Relaxed structures from a DFT study of Mg on C's site next to interstitial H in C (Fd-3m)

They can include metastable forms and reference structures, such as a clean host or a free molecule. Learned potentials proposed many of the starting structures, and made any amorphous part.

A periodic cell (C255HMg, net moment 1 μB), relaxed in r2SCAN:
257
Lattice="-7.1195 7.1195 7.1195 7.1195 -7.1195 7.1195 7.1195 7.1195 -7.1195" pbc="T T T"
C 6.218 4.454 -4.454
C 5.333 5.339 -3.56
C 4.442 4.448 -2.667
C 6.222 6.223 -2.667
C 4.449 8.007 -2.673
C 7.752 4.274 -2.48
C 5.319 3.552 -1.77
C 3.556 5.338 -1.78
C 5.337 7.117 -1.781
C 3.561 8.894 -1.787
C 8.833 3.502 -1.72
C 7.066 5.326 -1.737
C 4.437 2.665 -0.885
C 2.666 4.45 -0.89
C 0.891 6.229 -0.891
C 4.443 6.226 -0.888
C 2.669 7.997 -0.904
C 7.99 2.626 -0.842
C 6.183 4.449 -0.843
C 1.776 1.792 -0.015
C 5.333 1.776 0.003
C 8.893 1.758 0.022
C 3.552 3.56 0.004
C 7.102 3.552 0.024
C 1.778 5.339 -0.001
C 5.315 5.337 0.024
C 0.004 7.12 0.003
C 3.558 7.114 -0.005
C 1.784 8.878 -0.025
C 2.664 9.753 0.846
C 9.787 -0.89 0.89
C 0.889 0.914 0.862
C 4.445 0.887 0.89
C 8.007 0.878 0.902
C 11.565 0.892 0.887
C 2.665 2.673 0.888
C 6.22 2.664 0.903
C 9.785 2.666 0.896
C 4.434 4.45 0.903
C 8.002 4.448 0.902
C 0.889 4.45 0.89
C -0.879 6.231 0.902
C 2.667 6.227 0.889
C 6.224 6.228 0.897
C 0.892 8.006 0.885
C 4.452 8.001 0.883
C -0.888 9.793 0.89
C 0.889 11.568 0.872
C 1.766 0.034 1.737
C 1.799 10.645 1.725
C -0.035 12.472 1.737
C 10.677 -1.779 1.78
C 5.339 -0.001 1.779
C 8.898 -0.006 1.785
C 12.453 0.001 1.774
C -0.002 1.785 1.774
C 3.557 1.783 1.779
C 7.118 1.776 1.786
C 10.678 1.78 1.781
C -1.781 3.56 1.781
C 1.778 3.561 1.78
C 5.332 3.56 1.787
C 8.898 3.559 1.785
C 0.005 5.34 1.785
C 3.551 5.339 1.786
C 7.116 5.34 1.786
C -1.777 7.12 1.786
C 1.779 7.117 1.777
C 5.34 7.116 1.781
C 0 8.899 1.779
C 3.563 8.883 1.764
C 2.803 11.434 2.456
C 0.803 -0.804 2.555
C 9.787 -2.667 2.672
C 4.45 -0.892 2.663
C 8.01 -0.892 2.671
C 11.565 -0.889 2.668
C -0.897 0.896 2.67
C 2.664 0.9 2.666
C 6.231 0.891 2.672
C 9.788 0.888 2.67
C 0.888 2.673 2.668
C 4.449 2.674 2.673
C 8.009 2.669 2.672
C -0.889 4.45 2.67
C 2.666 4.451 2.672
C 6.227 4.451 2.673
C -2.67 6.229 2.672
C 0.891 6.228 2.671
C 4.447 6.228 2.67
C -0.892 8.007 2.672
C 2.67 8.003 2.663
C 0.891 9.787 2.663
H 1.506 -1.507 2.855
C 7.12 -3.558 3.558
C 10.675 -3.559 3.561
C 5.347 -1.773 3.553
C 8.898 -1.78 3.56
C -0.001 0 3.558
C 3.584 0.043 3.564
C 7.122 0.001 3.559
C 10.678 -0.001 3.558
C -1.782 1.781 3.557
C 1.78 1.785 3.56
C 5.356 1.8 3.561
C 8.9 1.779 3.559
C 0 3.56 3.558
C 3.558 3.563 3.561
C 7.123 3.565 3.561
C -1.78 5.338 3.559
C 1.779 5.339 3.56
C 5.337 5.341 3.56
C -0.002 7.116 3.559
C 3.557 7.118 3.558
C -1.801 8.882 3.561
C 1.772 8.891 3.553
C -0.044 10.654 3.564
Mg 2.217 -2.218 4.06
C 9.786 -4.449 4.449
C 4.47 -2.66 4.439
C 8.009 -2.668 4.448
C 9.787 -0.893 4.447
C 4.484 0.93 4.45
C 8.011 0.89 4.447
C -0.889 2.67 4.446
C 6.239 2.681 4.449
C 9.79 2.668 4.446
C -2.669 4.448 4.446
C 0.892 4.451 4.447
C 4.448 4.452 4.449
C 8.011 4.451 4.447
C -0.891 6.227 4.447
C 2.667 6.229 4.448
C 6.228 6.23 4.447
C -2.682 7.999 4.449
C 4.45 8.007 4.445
C -0.931 9.754 4.45
C 2.659 9.768 4.439
C 6.236 -0.885 4.45
C 0.895 0.896 4.452
C 2.671 2.677 4.452
C 0.884 8.002 4.45
C 2.844 -0.634 4.639
C 7.118 -5.336 5.335
C 5.339 -3.556 5.337
C 8.896 -3.556 5.336
C 7.121 -1.778 5.339
C 5.358 0.015 5.346
C 8.9 -0.006 5.332
C 0.001 1.781 5.339
C 3.566 1.8 5.349
C 7.125 1.784 5.337
C -1.776 3.557 5.332
C 1.78 3.563 5.34
C 5.342 3.566 5.338
C 8.901 3.559 5.334
C -3.56 5.337 5.334
C 0.005 5.338 5.332
C 3.555 5.341 5.336
C 7.118 5.341 5.335
C -1.785 7.113 5.337
C 1.777 7.117 5.339
C 5.335 7.12 5.335
C -3.567 8.896 5.338
C -0.016 8.88 5.346
C 3.555 8.899 5.337
C 3.617 -1.714 5.4
C 1.793 0.053 5.383
C 4.444 -4.445 6.225
C 8.008 -4.443 6.222
C 6.233 -2.666 6.232
C 0.886 -0.887 6.244
C -0.889 0.888 6.228
C 6.239 0.898 6.233
C -2.666 2.665 6.218
C 0.892 2.675 6.232
C 4.453 2.681 6.234
C 8.012 2.667 6.221
C -4.448 4.447 6.22
C -0.878 4.45 6.215
C 2.669 4.452 6.229
C 6.227 4.452 6.223
C -2.668 6.226 6.222
C 0.89 6.228 6.228
C 4.442 6.23 6.222
C -4.453 8.011 6.224
C -0.899 7.999 6.233
C 2.665 8.005 6.232
C 2.66 -2.661 6.261
C 4.493 -0.871 6.277
C 2.67 0.936 6.277
C 5.336 -5.337 7.116
C 3.558 -3.559 7.124
C 7.119 -3.558 7.117
C 1.772 -1.773 7.136
C 5.36 -1.775 7.142
C -0.002 0.001 7.125
C 3.566 0.017 7.144
C -1.778 1.777 7.114
C 1.781 1.804 7.144
C 5.343 1.786 7.123
C -3.553 3.552 7.099
C 0.005 3.561 7.114
C 3.559 3.567 7.123
C 7.12 3.56 7.111
C -5.341 5.34 7.108
C -1.76 5.335 7.095
C 1.779 5.34 7.119
C 5.326 5.343 7.105
C -3.561 7.118 7.112
C -0.002 7.114 7.122
C 3.557 7.119 7.117
C 6.226 -4.446 8.007
C 4.452 -2.667 8.016
C 2.671 -0.884 8.022
C 0.891 0.895 8.017
C 4.454 0.899 8.022
C -0.882 2.667 8.002
C 2.669 2.684 8.023
C -2.634 4.454 7.966
C 0.891 4.451 8.009
C 4.445 4.453 8.007
C -4.45 6.229 7.992
C -0.888 6.226 8.005
C 6.204 6.229 7.981
C -3.527 5.319 8.845
C 3.56 -1.779 8.904
C 1.779 0.003 8.905
C 0.003 1.779 8.9
C 3.558 1.786 8.907
C -1.765 3.556 8.884
C 1.78 3.567 8.905
C 5.335 3.562 8.898
C 0.002 5.34 8.897
C 4.448 -4.449 9.789
C 2.67 -2.671 9.791
C 0.891 -0.892 9.792
C -0.881 0.88 9.789
C 2.668 0.892 9.793
C -2.634 2.633 9.775
C 0.89 2.672 9.79
C 4.444 2.67 9.792
C -0.885 4.449 9.783
C -3.514 3.513 10.609
C 3.56 -3.561 10.678
C 1.78 -1.781 10.679
C 0.003 -0.004 10.678
C 3.554 -0.004 10.68
C -1.763 1.762 10.672
C 1.778 1.781 10.68
C 2.667 -0.892 11.567
C 0.889 0.89 11.567
C -0.888 2.669 11.564
C 1.777 0 12.455
C 0.887 -0.888 13.341
C -0.895 0.894 13.341
C -0.007 0.006 14.225

A periodic cell (C255HMg, charge -1), relaxed in r2SCAN:
257
Lattice="-7.1195 7.1195 7.1195 7.1195 -7.1195 7.1195 7.1195 7.1195 -7.1195" pbc="T T T"
C 6.23 6.236 -6.223
C 7.119 5.352 -5.325
C 5.344 7.123 -5.341
C 6.226 4.455 -4.442
C 4.449 6.233 -4.447
C 3.557 3.56 -3.556
C 7.117 3.561 -3.556
C 5.339 5.342 -3.556
C 8.895 5.339 -3.557
C 3.564 7.128 -3.563
C 2.668 2.669 -2.667
C 6.228 2.67 -2.667
C 4.452 4.446 -2.666
C 8.007 4.45 -2.668
C 2.673 6.225 -2.667
C 6.229 6.231 -2.667
C 4.453 8.011 -2.669
C 2.723 9.826 -2.689
C 3.557 1.78 -1.779
C 7.118 1.78 -1.78
C 1.779 3.557 -1.778
C 5.34 3.558 -1.779
C 8.897 3.559 -1.78
C 3.567 5.331 -1.781
C 7.118 5.341 -1.779
C 5.341 7.119 -1.778
C 3.569 8.901 -1.779
C 1.783 10.681 -1.776
C 1.872 7.026 -1.664
C 0.89 2.668 -0.889
C 4.45 2.668 -0.889
C 8.009 2.67 -0.892
C 2.671 4.443 -0.884
C 6.23 4.449 -0.889
C 0.9 6.197 -0.853
C 4.455 6.228 -0.884
C 2.701 7.998 -0.853
C 0.869 9.823 -0.839
C 0.001 0.002 0.001
C 1.778 1.779 0
C 5.336 1.776 -0.003
C 8.904 1.781 -0.007
C 0.001 3.556 0.002
C 3.561 3.556 0.003
C 7.122 3.562 -0.003
C 1.777 5.316 0.026
C 5.342 5.337 0.003
C -0.002 7.12 0.014
C 3.582 7.121 0.026
C 1.778 8.9 0.014
C 0.006 10.717 0.043
C 3.557 10.676 0
C 9.787 -0.889 0.889
C 0.89 0.891 0.891
C 4.426 0.882 0.869
C 8.015 0.883 0.881
C 11.594 0.895 0.867
C -0.884 2.67 0.887
C 2.668 2.667 0.893
C 6.232 2.666 0.891
C 9.805 2.676 0.87
C 0.892 4.438 0.904
C 4.453 4.446 0.895
C 8.016 4.472 0.869
C -0.89 6.231 0.896
C 2.674 6.224 0.903
C 6.231 6.23 0.893
C 0.889 8.009 0.899
C 4.46 8.006 0.904
C -0.899 9.797 0.91
C 2.667 9.788 0.896
C 0.884 11.591 0.915
C 5.295 -0.016 1.737
C 10.723 1.775 1.738
C 8.914 3.603 1.737
C 10.675 -1.777 1.783
C 1.777 0.001 1.782
C 8.9 -0.002 1.777
C 0.002 1.78 1.781
C 3.555 1.776 1.778
C 7.129 1.769 1.757
C -1.77 3.564 1.777
C 1.779 3.553 1.788
C 5.345 3.554 1.786
C 0.002 5.339 1.785
C 3.562 5.336 1.787
C 7.123 5.343 1.778
C -1.783 7.123 1.788
C 1.78 7.118 1.787
C 5.345 7.119 1.788
C -0.004 8.902 1.789
C 3.559 8.897 1.785
C -1.785 10.684 1.791
C 1.775 10.682 1.788
C 7.982 -0.943 2.632
C 6.171 0.809 2.615
C 9.841 0.916 2.632
C 8.089 2.727 2.615
C 9.784 -2.671 2.672
C 0.887 -0.884 2.678
C 4.429 -0.908 2.666
C -0.888 0.892 2.671
C 2.666 0.888 2.671
C -2.651 2.679 2.662
C 0.891 2.667 2.674
C 4.449 2.665 2.674
C 2.669 4.447 2.675
C 6.233 4.449 2.674
C -0.884 4.454 2.671
C -2.665 6.237 2.673
C 0.891 6.23 2.674
C 4.452 6.229 2.675
C -0.891 8.012 2.675
C 2.668 8.008 2.674
C -2.676 9.791 2.678
C 0.886 9.789 2.675
C 4.444 9.782 2.671
C 2.662 11.563 2.673
C 6.958 -0.242 3.405
C 9.14 1.94 3.405
C 5.297 -1.826 3.568
C 8.89 -1.785 3.557
C 0 0.003 3.563
C 3.551 -0.007 3.56
C -1.774 1.783 3.558
C 1.778 1.778 3.562
C 5.317 1.767 3.57
C -3.515 3.601 3.568
C 0.002 3.56 3.561
C 3.556 3.561 3.565
C 7.131 3.581 3.57
C 1.779 5.34 3.562
C 5.338 5.342 3.565
C -1.766 5.354 3.563
C -3.56 7.122 3.563
C 0.002 7.123 3.563
C 3.559 7.119 3.562
C -1.782 8.901 3.564
C 1.775 8.897 3.563
C 5.339 8.896 3.561
C 3.545 10.664 3.563
Mg 7.551 1.347 3.954
C 4.424 -2.696 4.446
C 6.191 -0.944 4.431
C -0.887 2.67 4.449
C -2.645 4.474 4.446
C -0.883 6.236 4.449
C 2.662 9.782 4.449
C 8.006 -2.674 4.45
C 2.665 -0.892 4.451
C 0.889 0.89 4.45
C 4.441 0.882 4.458
C 2.667 2.668 4.453
C 6.18 2.719 4.523
C 0.89 4.449 4.45
C 4.43 4.469 4.458
C 8.017 4.458 4.458
C -4.449 6.233 4.451
C 2.664 6.234 4.452
C 6.23 6.231 4.453
C -2.671 8.011 4.452
C 0.888 8.01 4.451
C 4.449 8.008 4.45
H 8.323 0.575 5.065
C 5.336 -3.566 5.337
C 3.554 -1.784 5.338
C 7.117 -1.79 5.34
C 1.777 0.002 5.339
C 5.336 -0.004 5.343
C 0.001 1.777 5.337
C 3.552 1.78 5.346
C -1.774 3.562 5.337
C 1.778 3.558 5.34
C -3.557 5.344 5.338
C 0.001 5.339 5.338
C 3.548 5.35 5.34
C 7.118 5.346 5.346
C -1.78 7.121 5.339
C 1.777 7.121 5.339
C 5.34 7.12 5.34
C 3.559 8.897 5.338
C 5.3 3.598 5.354
C 6.975 1.923 5.562
C 4.455 -4.451 6.224
C 2.669 -2.667 6.225
C 6.23 -2.674 6.23
C 0.89 -0.884 6.225
C 4.447 -0.89 6.23
C -0.89 0.888 6.23
C 2.666 0.89 6.233
C -2.667 2.668 6.23
C 0.887 2.662 6.224
C 4.431 2.674 6.246
C -0.889 4.444 6.224
C -4.451 4.451 6.23
C 2.664 4.452 6.231
C 6.224 4.467 6.246
C -6.23 6.232 6.233
C -2.674 6.229 6.225
C 0.889 6.227 6.227
C 4.446 6.234 6.231
C -4.457 8.009 6.225
C -0.891 8.008 6.228
C 2.671 8.009 6.227
C 6.195 0.909 6.28
C 5.353 -5.341 7.107
C 3.566 -3.556 7.11
C 1.779 -1.768 7.108
C 5.341 -1.778 7.119
C 0 0 7.12
C 3.555 0.002 7.124
C -1.777 1.777 7.122
C 1.777 1.778 7.121
C 0 3.545 7.107
C 3.55 3.562 7.127
C -5.343 5.344 7.124
C -1.785 5.332 7.11
C 1.777 5.335 7.116
C 5.336 5.349 7.127
C -3.573 7.119 7.108
C -0.002 7.113 7.112
C 3.563 7.121 7.116
C 5.301 1.773 7.163
C 4.455 -2.666 8.007
C 2.669 -0.885 8.008
C 0.888 0.889 8.011
C 4.427 0.895 8.034
C -0.891 2.662 8.006
C 2.663 2.669 8.016
C -2.675 4.443 8.007
C 0.884 4.424 7.986
C 4.445 4.453 8.016
C -4.456 6.229 8.008
C -0.897 6.212 7.99
C 3.567 -1.769 8.897
C 1.778 0.002 8.901
C -0.001 1.777 8.9
C 3.546 1.779 8.914
C -1.785 3.549 8.896
C 1.775 3.554 8.898
C -3.571 5.332 8.897
C 0.004 5.294 8.858
C 2.686 -2.65 9.785
C 0.891 -0.888 9.791
C -0.888 0.888 9.793
C 2.663 0.892 9.797
C 0.887 2.667 9.79
C -0.9 4.429 9.782
C 1.785 -1.773 10.679
C 0 0.001 10.681
C 1.776 1.779 10.683
C -0.004 3.553 10.677
C 0.889 0.89 11.57
C -0.891 2.666 11.568
C 1.777 0.002 12.458
C 0.002 1.778 12.457
C -0.883 0.891 13.344
